Computed values

YIn₅AlN₇ (R3m) by PBEsol → orientationally averaged effective hole mass (harmonic average) 0.633 m0
MgBi (P63/mmc), on the lattice of LiBi by vdW-DF-C09 → average Fermi velocity 8.433 10⁵ m/s
HfZr₂Zn₃ (P4/mmm) by r²SCAN → a-axis length 3.302 Å, cell parameter along the c axis 9.951 Å, ρ 8.525 g cm⁻³, avg. NN distance r_NN 2.853 Å
Ge₂H₁₂B₂N₂ (P2₁/c) by HSE06 → average electron effective mass 0.73 m0
Ti₇InN₂ (Fm3̄m) by LDA (VWN) → near-Fermi-level density of states (DOS, window half-width ≈ 0.2 eV) 1.073 states/eV per atom
MnFe₂PtPd₂ (P4mm) by PBEsol → ρ 11.76 g cm⁻³, avg. NN distance r_NN 2.647 Å, a-axis length 2.713 Å, cell parameter along the c axis 11.02 Å, average nearest-neighbor distance at the 12-coordinate Pd site 2.672 Å
Pb₄CdS₄Te (I4/m), -0.5% [100] uniaxial strain by HSE06 → calculated E_g 1.2 eV
Ba2LaTaO6 (P21/c), -1.2% biaxial strain in the (010) plane by HSE06 → calculated E_g 5.1 eV